First-principles data

crystal	case	functional	remark	log10 of the fraction of impinging molecules that react at 250 °C
clean (100) surface of TiN	reaction Hf(NMe2)4 → C8H23HfN4* + H* (by C-H scission, on the surface's metal atoms; Hf(NMe2)4 = tetrakis(dimethylamido)hafnium) at a full inhibitor layer of 3-hexyne (bound by hexyne → C6H9* + ½ H2; 2.8 per nm²), cell footprint 1.78 nm², gas pressure set to 10 Pa	transition-state theory on optB88-vdW//r²SCAN+rVV10	not checked against measurements; from a constrained structure, not a true saddle; with estimated vibrations	-18.8